Simulation summary

PBE gives the (010) surface of Fe5Ni (Cmmm) (12.1 Å film) a surface energy of 2.45 J/m2.
PBEsol predicts that InGaNSb (P3m1) (remark: doubtful) has a mean Fermi velocity of 3.923 10⁵ m/s.
PET-MAD-S 1.6 (machine-learned potential) predicts that the (100) surface of ZrPtSi2 (Pmn21) (6.1 Å film) has a surface energy of 1.47 J/m2.
SCAN gives neutral antisite Ga on the Li sublattice (next to 8 Ga and 6 Li) in Li3Ga2 (R-3m) (Ga-rich environment, 35 atoms per supercell) (remark: doubtful: it includes the strain energy of another functional's geometry) a formation energy of 0.19 eV.
PBE+D3 gives the (11-20) Ga2AlAs3 surface (P3m1) (thickness t = 6.0 Å) a calculated band gap of 0.23 eV.
LDA predicts that the (001) surface of rock-salt PbTe (Fm-3m) (13.1 Å film) (remark: doubtful: it includes the strain energy of another functional's geometry) has a surface energy of 0.27 J/m2.
PW91 gives the (111) Cu3Au-type PtNi3 surface (thickness t = 10.6 Å) a net magnetic moment of 0.66 μB/atom.
PBEsol gives the (001) FeSi-type RuGe surface (thickness t = 12.2 Å) (remark: doubtful: it includes the strain energy of another functional's geometry) a surface energy of 1.94 J/m2.